According to PET-OMat-S (machine-learned potential), ZnMgSe<sub>2</sub> [Fd-3m] has an atomic volume of 20 Å³ per atom.
At the PBEsol level, Fe<sub>4</sub>Li<sub>4</sub>PAs<sub>3</sub> [Amm2] shows a net magnetization of 0.1 Bohr magnetons per atom.